Calculated properties

With rSCAN, we obtain for C40 TaSi2 (space group P6222) (remark: doubtful: it includes the strain energy of another functional's geometry) a relative total energy (P6422 phase taken as zero) of 0.01 meV per atom. Calculations on carbon dioxide (space group P4<sub>2</sub>/mnm, #136) with PW91 yield a relative total energy (P6422 phase taken as zero) of 667.9 meV per atom. With DFT (r2SCAN), we obtain for stishovite (silica) (space group P4<sub>2</sub>/mnm, #136) a relative total energy (P6422 phase taken as zero) of 132.4 meV per atom. Calculations on tin dioxide (space group P3<sub>2</sub>21, #154) with DFT-PBE (remark: doubtful: it includes the strain energy of another functional's geometry) yield a relative total energy (P6422 phase taken as zero) of -59.09 meV per atom. With r2SCAN+rVV10, we obtain for niobium disilicide (space group Fm-3m, #225) (remark: doubtful: it includes the strain energy of another functional's geometry) a relative total energy (P6422 phase taken as zero) of 949.4 meV per atom. With SevenNet-l3i5 (machine-learned potential), we obtain for anatase titanium dioxide (space group I4<sub>1</sub>/amd, #141) a relative total energy (P6422 phase taken as zero) of -39.71 meV per atom.